Computed values

formula  case  functional  result
second transition state in the aqueous cleavage of the Si-O bond of Si(OSi(OH)3)2(OH)-OSi(OH)3 (a cluster model of SiO2) by OH⁻  3 further explicit waters, etchant at 1 mol/L, associative path; at this point: H transfer  B3LYP-D4/C-PCM  Si–O distance to the leaving group 1.771 angstrom; magnitude of the imaginary vibrational frequency 595 1/cm
second intermediate in the aqueous cleavage of the Si-O bond of Si(OH)2F-OSiH3 (a cluster model of SiO2) by water (helped by acetic acid)  3 further explicit waters, etchant at 1 mol/L, associative path; at this point: adduct  B3LYP-D4/C-PCM  Si–O distance to the leaving group 1.663 angstrom
first transition state in the aqueous cleavage of the Si-O bond of Si(OH)2(O⁻)-OSiH3 (a cluster model of SiO2 in an alkali) by HF  3 further explicit waters, etchant at 1 mol/L, associative path; at this point: Si-F forms  B3LYP-D4/C-PCM  Si–O distance to the leaving group 1.676 angstrom; magnitude of the imaginary vibrational frequency 146 1/cm; Si-F distance (forming bond) 2.169 angstrom; angle between the forming bond and the leaving-group bond 177 °
the first transition state in the aqueous cleavage of the Si-O bond of Si(OH)3-OGa(OH)2(H2O) (a cluster model of a silicate of Ga) by water (helped by H3PO4)  3 further explicit waters, etchant at 1 mol/L, associative path; at this point: Si-O forms  B3LYP-D4/C-PCM  Si–O distance to the leaving group 1.633 angstrom; magnitude of the imaginary vibrational frequency 135 1/cm; Si-O distance (forming bond) 2.315 angstrom; angle between the forming bond and the leaving-group bond 85 °
first transition state in the aqueous cleavage of the Si-O bond of Si(CH3)3-OSi(OH)3 (a cluster model of a silylated oxide or low-k film) by OH⁻  3 further explicit waters, etchant at 1 mol/L, associative path; at this point: Si-O forms  B3LYP-D4/C-PCM  Si–O distance to the leaving group 1.759 angstrom; magnitude of the imaginary vibrational frequency 133 1/cm; Si-O distance (forming bond) 2.420 angstrom; angle between the forming bond and the leaving-group bond 173 °
the fourth transition state in the aqueous cleavage of the Si-O bond of SiF3-OSi(OH)3 (a cluster model of SiO2) by HF  3 further explicit waters, etchant at 1 mol/L, associative path; at this point: Si-O breaks  B3LYP-D4/C-PCM  Si–O distance to the leaving group 3.106 angstrom; magnitude of the imaginary vibrational frequency 43 1/cm
the third transition state in the aqueous cleavage of the Si-O bond of Si(OH)3-OSiH3 (a cluster model of SiO2) by HF  6 further explicit waters, etchant at 1 mol/L, associative path; at this point: Si-O breaks  B3LYP-D4/C-PCM  Si–O distance to the leaving group 2.195 angstrom; magnitude of the imaginary vibrational frequency 115 1/cm
second transition state in the aqueous cleavage of the Si-O bond of Si(NH2)(OH)2-OSiH3 (a cluster model of silicon oxynitride) by HF2⁻  3 further explicit waters, etchant at 1 mol/L, associative path; at this point: Si-F forms  B3LYP-D4/C-PCM  Si–O distance to the leaving group 1.704 angstrom; magnitude of the imaginary vibrational frequency 81 1/cm; Si-F distance (forming bond) 2.704 angstrom; angle between the forming bond and the leaving-group bond 79 °